Gd,Ti-codoped polar orthorhombic (Pca2_1) HfO2 with Gd on 6.25% and Ti on 3.12% of the cation sites and compensating vacancies on 1.56% of the O sites, zero stress, single Hf29Gd2TiO63 SQS, lowest-energy unconstrained switching path found, 32 f.u. reversed by r²SCAN+rVV10 (remark: not checked against measurements) => ferroelectric switching barrier 34.0 meV per formula unit
La7Os4C9 in #12, relaxed using the r2SCAN functional, b the shortest axis and a the longest by DFT-r2SCAN => average Fermi velocity 1.98 ×10⁵ m/s
clean Ru(0001) surface, C atom (in C2H5Zn; bonded to 3 H and C) of the adsorbed product of the step ZnEt2 → ZnEt* + Et*, at a coverage of 0.99/nm² by r²SCAN ΔSCF on r²SCAN+rVV10 geometries (remark: not checked against measurements; the product may have lower forms) => initial-state part of the C 1s shift (relative to C bonded to 3 H and C in gaseous ZnEt2, after adding the adsorbate-free surface's work function) 0.53 eV
gaseous HfHCl3⁺, doublet, cation of: trichlorohydridohafnium by ωB97X-D3(BJ) => zero-point energy 0.237 eV, lowest harmonic vibrational wavenumber 30 cm^-1, ω_max (harmonic) 1368 cm^-1
PF3 adsorbed on (100)-oriented CoSi with Co/Si termination after predeposition of 15.4 Si atoms/nm², surface cell area 1.56 nm² by optB88-vdW//rev-vdW-DF2 (remark: the same calculation in rev-vdW-DF2 missed its lab check on clean surfaces; the layer is metastable) => adsorption energy (negative values indicate binding) -0.35 eV
a-Si3N4 surface bearing 4.3 NH2 groups and 4.3 NH groups per nm², tetrakis(dimethylamido)titanium adsorbed on a full inhibitor layer of acetic acid (bound by AcOH + NH2* → C2H3O2* + NH3; 4.3 per nm²), less one molecule per cell,, 1.16 nm² supercell by r²SCAN+rVV10 (remark: one patch of a glass that a learned potential made; the slab has a lower form) => interatomic distance of the closest molecule–inhibitor hydrogen–hydrogen pair 2.21 Å, z(Ti, precursor) − z(top heavy atom, undisturbed layer) 1.6 Å, net Bader charge of the adsorbed molecule 0.02 e
interstitial Na in amorphous TiO2, total charge +1, E_F halfway between the band edges, sample mean over cells with the metal at each cell's lowest-energy site by DD-PBE0 on r²SCAN geometries (remark: not checked against measurements; a learned potential made the glass) => solution energy referenced to the isolated Na atom -4.25 eV
CH3Br/t-MoSi2(112) (Si-terminated) by r²SCAN+rVV10//rev-vdW-DF2 (remark: the same calculation in rev-vdW-DF2 missed its lab check) => adsorption energy (negative values indicate binding) -0.48 eV, formation energy (gas-phase references: CH4, HBr, H2) 0.37 eV
solid Er(C11H20NO2)3 (C11H20NO2 has SMILES COCCN=C(C)C=C([O-])C(C)(C)C), crystalline molecular solid, P-1 symmetry, primitive-cell Z = 2 by rev-vdW-DF2 => mass per unit volume 1.415 g cm⁻³
wurtzite-type GaN with boron substituted on 4.17% of the cation sites, (0001)-oriented film at -2% biaxial strain, single Ga46B2N48 special quasirandom structure by DFT-PBEsol (remark: not checked against measurements) => ε_11^S (static, ⊥ c) 9.64, static dielectric constant along c at fixed strain 11.02
FE ZrO2(111) (Pca2_1) between (111)-oriented iridium plates with no voltage across them, thickness 6 cation planes, fcc-Ir strained in plane to the ferroelectric, atomically sharp interfaces, monodomain, polarization with respect to the cubic fluorite phase by RPBE on r²SCAN+rVV10 geometries (remark: not checked against measurements) => through-thickness electric field in the film (positive along P, negative against it) 1.2 MV/cm
amorphous InGaZnO4 of low density (4.75 g/cm³), In atom (neighbours O at 2.11, 2.13, 2.16 and 2.31 Å; nearest metal Zn at 2.77 Å; 2.84 Å from the defect) with the most spin in its sphere at an O vacancy (charge +1; the missing O was bonded to 2 In, 1 Ga and 1 Zn; nearest metals Ga at 1.9 Å, Zn at 2.4 Å, In at 2.7 Å, In at 2.8 Å and Zn at 3.4 Å) by LAK on r²SCAN geometries (remark: a learned potential made the glass; this form is never the stable one in HSE06) => spin-up minus spin-down s-electron count in the atomic PAW sphere 0.091 electrons, p component of the local spin magnetization in the PAW sphere 0.073 electrons, d-projected spin population within the atomic PAW sphere 0.011 electrons